LDA run on SrCoO6Br (P312) finished: calculated lowest direct bandgap = 1.013 eV